r2SCAN meta-GGA run on Cd5OS4 (101) surface (I-4m2, #119) finished: E_surf = 0.56 J/m^2
r2SCAN+rVV10 run on K4Zr5O12 (P-3m1, #164) finished: net spin moment = 0.00 μ_B/atom